DFT results

B4As4S7 (P-1, no. 2) by r2SCAN+rVV10 -> magnetic moment 0.0 μB per atom
thorium titanium nitride (ThTiN2) (Pnma, no. 62) by DFT-r2SCAN -> magnetic moment 0.0 μB per atom
1T-silicon ditelluride by r2SCAN+D4 -> magnetic moment 0.0 μB per atom
Ca5Pd2Au intermetallic (I4/mcm, no. 140) by DFT-r2SCAN -> magnetic moment 0.0 μB per atom
IrGeAs (Pmn21, no. 31) by DFT-r2SCAN -> magnetic moment 0.0 μB per atom
AgCd26Se26At (Cm, no. 8) by HSEsol -> magnetic moment 0.0 μB per atom
Zr12Sn2RuTaO32 (I-42m, no. 121) by DFT-r2SCAN -> magnetic moment 0.0 μB per atom
Hf4CuAu3 (Pmm2) by DFT-r2SCAN (remark: the magnetic order is undecided) -> magnetic moment 0.3 μB per atom
vanadium rhenium nitride (VRe5N3) (P63mc, no. 186) by DFT-r2SCAN -> magnetic moment 0.0 μB per atom
CsLa4Zn2GeAsO5 (P2/m) by DFT-r2SCAN -> magnetic moment 0.0 μB per atom
Hf2Ta4Rh7Sb7 (P1) by DFT-r2SCAN -> magnetic moment 0.0 μB per atom
PdBi2 intermetallic (Pa-3, no. 205) by DFT-r2SCAN -> magnetic moment 0.0 μB per atom
W2CoSn (P4/nmm) by DFT-r2SCAN -> magnetic moment 0.4 μB per atom
Cs4NaBiNbO3 (Cmc21, no. 36) by r2SCAN+rVV10 -> magnetic moment 0.0 μB per atom
CsAg2I3 (P21) by r2SCAN+rVV10 -> magnetic moment 0.0 μB per atom
calcium lead tin oxide (CaPbSn2O6) (Pmc21, no. 26) by DFT-HSE06 -> magnetic moment 0.0 μB per atom